Calculations on oxygen at the nitrogen position (O_N) in alpha-Si3N4 (Wyckoff 6c, CN = 3 (Si), d_avg = 1.73 Å) with DD-RSH-CAM yield a shortest O–Si bond length, q = +1 of 1.77 Å, a Δr(O) from the lattice site, q = +1 of 0.02 Å, a shortest O–Si bond length, q = -1 of 1.63 Å and a Δr(O) from the lattice site, q = -1 of 0.22 Å.